Simulation summary

Q: What does ωB97X-D3(BJ) give for the reactant complex of the gas-phase ligand exchange Ir(cod)Cp + AlCl3 → Ir(cod)Cl + AlCpCl2 (singlet; cod: 1,5-cyclooctadiene)?
A: The Ir-C distance (bond that the reaction breaks) is 2.21 Å, the Ir-C Mayer bond order (bond that the reaction breaks) is 1.87, the Al-Cl distance (bond that the reaction breaks) is 2.10 Å, the Al-Cl Mayer bond order (bond that the reaction breaks) is 1.16, the Ir-Cl distance (bond that the reaction forms) is 5.15 Å and the Ir-Cl Mayer bond order (bond that the reaction forms) is 0.00.